According to DFT (r2SCAN), Ba₂NiRhZn₆ in R3̄m has a Ni NQCC (absolute value) of 15.6 MHz, a highest NQR transition frequency for Ni of 7.82 MHz, a main component Vzz of the EFG tensor at Rh of 0.25 ×10²¹ V/m², an electric field gradient asymmetry η at the rhodium nucleus of 0.50, a main component Vzz of the EFG tensor at Zn of -11.3 ×10²¹ V/m² and an electric field gradient asymmetry η at the zinc nucleus of 0.09.